Simulation summary

r2SCAN+rVV10 gives RbPdP (C2/m) a shortest Pd–P distance of 2.30 Å and a shortest Rb–Pd distance of 3.44 Å.
r²SCAN predicts that AuPd4Sr2Ge3 (#115) has a shortest Pd–Ge distance of 2.45 Å, a shortest Pd–Au distance of 2.67 Å and a shortest Sr–Pd distance of 3.29 Å.
r²SCAN gives Na2AmO2(BO3) (Cmcm) a shortest B–O distance of 1.36 Å, a shortest Am–O distance of 1.88 Å and a shortest Na–O distance of 2.37 Å.
r²SCAN predicts that Al2ZrB6 (#191) has a shortest B–B distance of 1.71 Å, a shortest Al–B distance of 2.44 Å and a shortest Zr–B distance of 2.47 Å.
r²SCAN gives Sc2Co2Sn (Immm) a shortest Co–Co distance of 2.19 Å, a shortest Co–Sn distance of 2.61 Å and a shortest Sc–Co distance of 2.76 Å.
r2SCAN+U predicts that CsCeZn2Br8 (R-3) has a shortest Zn–Br distance of 2.32 Å, a shortest Ce–Br distance of 2.93 Å and a shortest Cs–Br distance of 3.99 Å.
r2SCAN+rVV10 predicts that BiYbSr2Li3Sb2 (#38) has a shortest Li–Sb distance of 2.94 Å, a shortest Li–Bi distance of 2.95 Å, a shortest Yb–Sb distance of 3.21 Å and a shortest Sr–Sb distance of 3.32 Å.
r²SCAN gives Zn5Sc4Sr (#123) a shortest Sc–Zn distance of 2.83 Å and a shortest Sr–Zn distance of 3.31 Å.
r²SCAN gives Ni2CoLa2 (#71) a shortest Ni–Ni distance of 2.43 Å, a shortest Co–Ni distance of 2.44 Å and a shortest La–Ni distance of 3.02 Å.
r2SCAN+U gives PuNaRbBr6 (#163) a shortest Pu–Br distance of 2.77 Å, a shortest Na–Br distance of 2.96 Å and a shortest Rb–Br distance of 3.44 Å.
r²SCAN predicts that Ga6AgMg5 (#71) has a shortest Mg–Ag distance of 2.87 Å and a shortest Mg–Ga distance of 2.88 Å.
r²SCAN predicts that Hf6Co7Al16 (Fm-3m) has a shortest Co–Al distance of 2.43 Å and a shortest Hf–Al distance of 2.83 Å.
r2SCAN+rVV10 predicts that SnAl2Se4 (#66) has a shortest Al–Se distance of 2.38 Å and a shortest Sn–Se distance of 3.16 Å.
r2SCAN+U gives Fr2WF6 (I4/mmm) a shortest W–F distance of 1.96 Å and a shortest Fr–F distance of 3.25 Å.
r²SCAN gives K2Cr4O13 (Pc) a shortest Cr–O distance of 1.57 Å and a shortest K–O distance of 2.75 Å.
r²SCAN predicts that Au3MnLa2Ge4 (#115) has a shortest Au–Ge distance of 2.54 Å, a shortest Mn–Ge distance of 2.62 Å and a shortest La–Au distance of 3.36 Å.
r2SCAN+rVV10 gives C6H3N5O6 (#29) a shortest C–H distance of 1.08 Å, a shortest O–N distance of 1.23 Å, a shortest C–N distance of 1.36 Å and a shortest N–N distance of 1.36 Å.
r²SCAN gives Ca2Ir2Zn3In (Cm) a shortest Ir–Zn distance of 2.53 Å, a shortest Ir–In distance of 2.70 Å and a shortest Ca–Ir distance of 2.89 Å.
r²SCAN predicts that CuHf4Ge (#97) has a shortest Cu–Ge distance of 2.65 Å and a shortest Hf–Cu distance of 2.80 Å.
r²SCAN gives SnHgGeO5 (#15) a shortest Ge–O distance of 1.75 Å, a shortest Sn–O distance of 2.03 Å and a shortest Hg–O distance of 2.15 Å.
r²SCAN predicts that IrHfLiSi (#216) has a shortest Hf–Ir distance of 2.66 Å, a shortest Li–Hf distance of 2.66 Å and a shortest Li–Si distance of 2.66 Å.
r²SCAN gives Ga2PdIrSr (#129) a shortest Ir–Ga distance of 2.49 Å, a shortest Pd–Ga distance of 2.54 Å and a shortest Sr–Ir distance of 3.26 Å.
r²SCAN predicts that CuRh2V (#123) has a shortest Rh–Cu distance of 2.59 Å and a shortest V–Rh distance of 2.59 Å.
r2SCAN+rVV10 gives Ag6TaVS8 (P-4m2) a shortest V–S distance of 2.24 Å, a shortest Ta–S distance of 2.33 Å and a shortest Ag–S distance of 2.48 Å.